Simulation summary

We ran GGA-PBE on lanthanum scandium oxide (LaScO3) (P3m1) and found that its me* is 0.98 m₀.

We ran WC on Hf3ZrO8 (P-42m) and found that its me* is 0.85 m₀.

When BaCaLuAsO6 (P4_2/mmc) is calculated with GGA-PBE, the me* is 0.38 m₀.

When ordered Sc0.5In0.5N (P3m1) is calculated with r²SCAN, the me* is 0.61 m₀.

We ran PBEsol+D3(BJ) on cubic perovskite CsCdF3 ([001] axis strained uniaxially by +3.6%) and found that its me* is 0.40 m₀.

We ran PBE+D3 on Na2Li2OSe (R3m) and found that its me* is 0.31 m₀.

We ran GGA-PBEsol on sodium indium oxide (NaInO2) (R-3m) and found that its me* is 0.27 m₀.

When Na2SeO3 (P321) (+2.25% biaxial strain in the (0001) plane) is calculated with GGA-PBEsol, the me* is 1.15 m₀.

We ran r²SCAN on ZrSnS2Se2 (P3m1) and found that its me* is 0.46 m₀.

When lead zirconium titanium oxide (Pb2ZrTiO6) (P4mm) is calculated with AM05 (remark: doubtful), the me* is 0.83 m₀.

When ZnCdGeSiO6 (R3) (uniaxially strained by +3% along [0001], zero transverse strain) is calculated with GGA-PBEsol, the me* is 0.25 m₀.

When scandium lead niobium oxide (ScPb2NbO6) (P4/mmm) is calculated with GGA-PBEsol (remark: doubtful), the me* is 0.43 m₀.

When ZnSnO3 (R32) is calculated with GGA-PBEsol, the me* is 0.18 m₀.

When lithium silver fluoride (Li4AgF5) (I4/mmm) is calculated with vdW-DF-cx, the me* is 0.88 m₀.

We ran GGA-PBE on HfSi2O6 (C222) and found that its me* is 0.59 m₀.

We ran GGA-PBE on cadmium mercury zinc sulfide (CdHgZnS3) (Imm2) ([001], [100] shear strain component = +4.5%) and found that its me* is 0.08 m₀.

We ran r2SCAN+D3(BJ)-ATM on cadmium chloride (CdCl2) (R-3m) and found that its me* is 0.39 m₀.

When sodium copper niobium oxide (NaCuNb2O6) (R3) is calculated with AM05 (remark: doubtful), the me* is 1.51 m₀.

We ran GGA-PBE on cadmium lead telluride (CdPbTe2) (P-4m2) and found that its me* is 0.25 m₀.

When KNaBr2 (P-3m1) (on the lattice of KAgBr2) is calculated with rSCAN, the me* is 0.35 m₀.

When GeZrO3 (Amm2) (keeping the GeSnO3 lattice) is calculated with r²SCAN, the me* is 0.53 m₀.

When WMo3Se2Te6 (Cm) ([010] axis strained uniaxially by -0.5%) is calculated with rev-vdW-DF2 (remark: doubtful), the me* is 0.53 m₀.

When Pb2SbTaO6 (Amm2) is calculated with GGA-PBE, the me* is 0.77 m₀.

We ran DFT-LDA on HfTi3O8 (C222) and found that its me* is 0.60 m₀.